First-principles data

Q: What does HSE06 give for a F substitutional on O adjacent to a Sr substitutional on Hf in monoclinic hafnia?
A: The total magnetic moment in charge state -1 is 0 μB.

Task: estimate the HSE06 result for a Si vacancy adjacent to O in an interstitial position in 4H-silicon carbide (P63mc) (remark: v_Si–O_i(-2) can rearrange into a lower defect; v_Si–O_i can rearrange into a lower defect).
Answer: total magnetic moment in charge state -2 0 μB